First-principles data

* clean (100) surface of TiN, surface Ti atom (bonded to 5 N, and to Co of the adsorbate; level with the adsorbate-free surface's top heavy atom) beside the adsorbed product of the step CCTBA → CO* + C11H10Co2O5* (CCTBA dissociates at its Co-C bond), adsorbed at an areal density of 0.86/nm²: RPBE ΔSCF on r2SCAN+rVV10 geometries (remark: its lab check passed, but had no case like this; the product may have lower forms) E_B(Ti 2p3/2) − E_B(substrate Ti 2p3/2) 0.22 eV
* hydroxylated α-Al2O3(0001) surface with 15.3 bridging OH groups per nm², surface O atom (bonded to 2 Al, and to Mg of the adsorbate; level with the adsorbate-free surface's top heavy atom; one of 2 alike) beside the adsorbed product of the step O-H* + O-Mg(C5H5)* → (O)2Mg* + CpH (earlier: MgCp2 binds at O-H and loses Cp as CpH), adsorbed at an areal density of 0.73/nm²: r2SCAN+rVV10 (remark: the product may have lower forms) smallest bonded O–Al distance 1.77 Å, longest O–Al bond 1.84 Å, bond length between surface O and adsorbate Mg 1.82 Å
* cubic gallium arsenide, nearest-neighbor V_{As}–C_{As} pair, charge +2, Cs symmetry, local vibrational mode: the 3rd highest of 3, mainly a stretch of Ga-C: DFT-r2SCAN kinetic energy distribution (KED) fraction for the C atom in the defect 0.93, fraction of the mode's kinetic energy on a Ga atom 2.08 Å from the defect's C atom 0.04, displacement angle θ relative to ⟨111⟩ (defect C) 9 degrees
* 4H-silicon carbide, nearest-neighbor P_{C}–Mg_{Si} pair, 4H polytype, charge +2, spin 3/2, on the quasi-cubic site of C and the quasi-cubic site of Si, about C3v symmetry, nucleus: Si with 4 C at 1.85 to 1.88 Å, 1.85 Å from the atom with the most spin, mean of 6 alike: DFT-HSE06 net spin within the atom's Voronoi cell 0.000 electrons, s contribution to the site's PAW-sphere spin magnetisation -0.004 electrons, p-orbital spin population in the atom's PAW sphere -0.007 electrons, d-orbital spin population in the atom's PAW sphere 0.009 electrons
* tetragonal Nb4N3 (space group I4/mmm), bound O–vacancy pair, with the vacancy on the Nb site,, the lowest of the inequivalent Nb sites, O next to 5 Nb, host N displaced off the lattice sites, including the vacancy's formation, O taken from O2 gas, removed Nb referred to the pure element: r2SCAN+rVV10 on rescaled r2SCAN geometries (remark: not checked against measurements) energy of solution ΔE_sol (ZPE not included) -2.37 eV, heat of solution with the ZPE correction calculated in r2SCAN -2.35 eV
* F/a-SiO2 at 4.1 F atoms nm⁻², C atom (bonded to H, 2 C and Hf; one of 5 alike) of intact adsorbed HfCp(NMe2)3, adsorbed at an areal density of 0.69/nm²: PBEsol ΔSCF on r2SCAN+rVV10 geometries (remark: not checked against measurements; one small patch, and a learned potential made the glass; the surface is metastable, as it has a lower form) C 1s BE shift from gas-phase CpHf(NMe2)3 (reference atom: C bonded to H, 2 C and Hf) 0.48 eV
* otherwise H-covered Si(110), band of the bend of GeH bonded to Ge and two Si (2 modes per cell) at the reacting site after the step PH3(g) → PH2* + H* (at two bonded surface atoms (bare Ge and bare Ge)), 1.3 nm² cell: DFT-PBEsol (remark: not checked against measurements; the product may have lower forms; rough, from few k-points) IR intensity per cell summed over both in-plane directions 470 km/mol
* amorphous indium-zinc oxide (2:1 In:Zn), In atom (bonded to 6 O; 2.68 Å from the defect) at interstitial H (charge +1; as a hydroxyl; nearest metals Zn at 2.3 Å, In at 2.6 Å, In at 2.7 Å, In at 2.7 Å and In at 2.8 Å): DFT-r2SCAN (remark: not checked against measurements; a learned potential made the glass; the structure isn't a minimum in HSE06; without the cell's charged background, about 0.2 eV higher per unit of positive charge; with the core hole its sign may differ) initial-state chemical shift of the In 1s binding energy from its mean in the defect-free film -0.18 eV, initial-state indium 1s core-electron binding energy minus that of the same atom without the defect 0.10 eV